compound  space group  theory  calculated energy difference ΔE (absorption onset minus band gap) [eV]  direct-transition absorption onset at α = 10 × 10⁴ cm⁻¹ [eV]  optical absorption coefficient for vertical transitions at a wavelength of 589 nm [per μm]  maximum theoretical PV efficiency for a 0.5-micrometer-thick absorber (direct absorption only) [%]
Ca2Cu2ZrS5  C2/m  r2SCAN shifted to the HSE06 gap  0.21  2.56  3.9  22.4